Calculated properties

Within r2SCAN + T-matrix and Boltzmann transport, substitutional potassium on the carbon site (K_C) in zinc-blende carborundum ([defect] = 1×10²⁰ cm⁻³, q = +3, ignoring scattering from mobile carriers) (remark: this method missed its lab check on dopants that give free carriers; may not be converged in the phonon mesh) is found to have a lattice thermal conductivity at 300 K (with only the defect's mass change) of 345 W/(m K). H on Sb's site in zinc-blende GaSb (space group F-43m) (charge -2, H relaxed off the site, like an interstitial beside a vacancy, no free-carrier scattering) was studied in PBEsol (partly with r2SCAN force constants) + T-matrix and Boltzmann transport (remark: the same calculation in r2SCAN missed its lab check on dopants that give free carriers; the defect's scattering is probably a little low; from a small supercell, whose images affect the defect strongly; the host's gap nearly or wholly closes in this functional; rough, as an atom is too loosely held to be harmonic), where its lattice thermal conductivity at 300 K (1e17 defects/cm³) equals 29.5 W/(m K), its lattice thermal conductivity at 300 K (1e18 defects/cm³) equals 26.7 W/(m K), its lattice thermal conductivity at 300 K (1e19 defects/cm³) equals 17.1 W/(m K) and its lattice thermal conductivity at 300 K (1e20 defects/cm³) equals 6.20 W/(m K). Within r2SCAN + T-matrix and Boltzmann transport, substitutional lithium on the indium site (Li_In) in ZB indium(III) arsenide ([defect] = 1×10²⁰ cm⁻³, q = -2, ignoring scattering from mobile carriers) (remark: this method missed its lab check on dopants that give free carriers; the defect's scattering is probably a little low; the change in the bonds probably reaches beyond the atoms calculated; the host's gap nearly or wholly closes in this functional) is found to have a lattice thermal conductivity at 300 K (free paths limited by boundaries to 20 nm) of 2.49 W/(m K), a lattice thermal conductivity at 300 K (free paths limited by boundaries to 100 nm) of 4.57 W/(m K) and a lattice thermal conductivity at 300 K (free paths limited by boundaries to 1000 nm) of 8.16 W/(m K). Substitutional aluminum on the silicon site (Al_Si) in β-trisilicon tetranitride (space group P6₃/m) (-1 charge state, excluding phonon scattering by free carriers, isotropic average) was studied in HSE06 (partly with r2SCAN force constants) + T-matrix and Boltzmann transport (remark: the same calculation in r2SCAN missed its lab check on dopants that give free carriers; the defect's scattering is probably a little low; this method makes the pure crystal's conductivity far too high), where its lattice thermal conductivity at 300 K (1e17 defects/cm³) equals 204 W/(m K), its lattice thermal conductivity at 300 K (1e18 defects/cm³) equals 204 W/(m K), its lattice thermal conductivity at 300 K (1e19 defects/cm³) equals 198 W/(m K), its lattice thermal conductivity at 300 K (1e20 defects/cm³) equals 162 W/(m K) and its lattice thermal conductivity at 300 K (1e21 defects/cm³) equals 88.8 W/(m K). Within PBEsol (partly with r2SCAN force constants) + T-matrix and Boltzmann transport, substitutional lanthanum on the indium site (La_In) in rhombohedral ZnInGaO₄ (IGZO) (space group R3m) (ordered supercell, charge state 0, isotropic average) (remark: the same calculation in r2SCAN missed its lab check; the real, disordered material conducts heat much less well) is found to have a lattice thermal conductivity at 300 K (1e17 defects/cm³) of 23.2 W/(m K), a lattice thermal conductivity at 300 K (1e18 defects/cm³) of 23.2 W/(m K), a lattice thermal conductivity at 300 K (1e19 defects/cm³) of 22.7 W/(m K), a lattice thermal conductivity at 300 K (1e20 defects/cm³) of 20.4 W/(m K) and a lattice thermal conductivity at 300 K (1e21 defects/cm³) of 14.0 W/(m K). Within PBEsol (partly with r2SCAN force constants) + T-matrix and Boltzmann transport, interstitial magnesium (Mgᵢ) in wurtzite aluminium nitride (+2 charge state, 1 × 10²⁰ defects per cm³, excluding scattering by free carriers, isotropic average) (remark: the same calculation in r2SCAN missed its lab check on dopants that give free carriers; the defect's scattering is probably a little low) is found to have a lattice thermal conductivity at 300 K (free paths limited by boundaries to 20 nm) of 25.1 W/(m K), a lattice thermal conductivity at 300 K (free paths limited by boundaries to 100 nm) of 51.3 W/(m K) and a lattice thermal conductivity at 300 K (free paths limited by boundaries to 1000 nm) of 97.3 W/(m K). Substitutional hydrogen on the nitrogen site (H_N) in cubic BN (boron nitride) (space group F-43m) (charge state -2, off-site H (interstitial–vacancy-like), free-carrier scattering neglected, defect concentration 1×10²⁰ cm⁻³) was studied in PBEsol (partly with r2SCAN force constants) + T-matrix and Boltzmann transport (remark: the same calculation in r2SCAN missed its lab check on dopants that give free carriers; from a small supercell, whose images affect the defect strongly; rough, as a distortion around the defect is nearly unstable), where its lattice thermal conductivity at 300 K (with only the defect's mass change) equals 754 W/(m K). As on In's site in wurtzite InN (space group P63mc) (charge +2, no free-carrier scattering, 1e20 defects/cm³) was studied in r2SCAN + T-matrix and Boltzmann transport (remark: this method missed its lab check on dopants that give free carriers; the defect's scattering is probably a little low), where its lattice thermal conductivity at 300 K (perpendicular to c) equals 62.0 W/(m K) and its lattice thermal conductivity at 300 K (along c) equals 65.3 W/(m K).